Simulation summary

B2GP-PLYP-D3(BJ)//ωB97X-D3(BJ) run on gaseous IrCl(NH2), name: amidochloroiridium (remark: not checked against measurements) finished: vertical electron detachment energy of the anion = 2.47 eV
RPBE//r2SCAN+rVV10 run on Cu(110) + 11.2 Cl/nm² (adsorbed on the bare surface), removal of one surface atom as Cu(g), cell area 0.72 nm² (remark: not checked against measurements; a rebuilt layer, which a real surface needn't reach; an upper bound) finished: energy cost of removal at the easiest site found, with any ligands abstracted from the surface = 3.05 eV
r2SCAN+rVV10 run on shorted thin-film capacitor of wurtzite-structured AlN(0001) with Ti-terminated TiN(111) as top and bottom electrodes, single-domain film of 12 cation layers, sharp interfaces, rocksalt TiN electrodes strained to the film lattice (remark: this method missed its lab check; sensitive to spin; includes any change in the interface's bonding) finished: switching-induced shift of the electron injection barrier (P away from minus toward the electrode) = -0.38 eV, change in electron barrier height on polarisation reversal (away from the electrode minus towards it, rescaled to a thick film) = -0.37 eV, effective screening length λ_eff = -0.012 Å
harmonic transition-state theory on r2SCAN+rVV10//rev-vdW-DF2 run on the reaction IrCl(CO)2* → Ir(CO)2* + Cl* on Si-terminated IrSi(011) (axes b < a < c) (remark: the same calculation in rev-vdW-DF2 missed its lab check on barriers) finished: log10(kf/s⁻¹) at 200 °C = 5.4, log10(kf/s⁻¹) at 300 °C = 6.7, log10(kf/s⁻¹) at 400 °C = 7.6, log₁₀(k_−1/s⁻¹), reverse step, per site with θ = 1 for each reacting adsorbate, T = 300 °C = 0.1
RPBE on r2SCAN geometries run on Ta substituted at the W position in non-crystalline W₄N, site-averaged (remark: not checked against measurements; a learned potential made the glass; only 2 sites gave a value; sites were chosen for an easy hop of the host's atom) finished: binding energy with an adjacent tungsten vacancy, positive when binding is favorable = 0.20 eV
transition-state theory on HSE06-D3(BJ)//r2SCAN+rVV10 with a CCSD(T) cluster correction run on fluorine-covered α-cristobalite SiO₂(101) at 4.9 F atoms/nm², etch step (*O)3SiF + CHF3(g) → (*O)2SiF2 + *OCHF2 (CHF3 breaking the Si-O back bond), in-plane cell area of 1.63 nm² (remark: r2SCAN+rVV10 missed its lab check on barriers) finished: log₁₀[r(1 Torr, 25 °C)/s⁻¹] for reaction from the gas phase (r per free site) = -48.0, log₁₀[r(1 Torr, 250 °C)/s⁻¹] for reaction from the gas phase (r per free site) = -26.5, log₁₀[r(1 Torr, 600 °C)/s⁻¹] for reaction from the gas phase (r per free site) = -14.9, log10 of the rate constant in s⁻¹ for reaction from the adsorbed state at 25 °C = -40.4, log10 of the rate constant in s⁻¹ for reaction from the adsorbed state at 250 °C = -18.0
r2SCAN+rVV10 run on CpH adsorbed on bare NiAl(110), coverage 1.08 per nm², intact finished: adsorption-induced deformation energy of the surface = 0.52 eV, ΔE_def of the adsorbate = 1.73 eV, adsorbate-surface interaction energy E_int at the adsorbed geometry = -3.15 eV, E_ads,nl (nonlocal dispersion part of the adsorption energy) = -0.47 eV
r2SCAN meta-GGA run on trinickel aluminide (Ni₃Al) (No. 221), neutral V_Al center, μ_Al taken from the elemental phase (remark: not checked against measurements; run without spin, though r2SCAN would give the crystal moments) finished: formation energy = 3.87 eV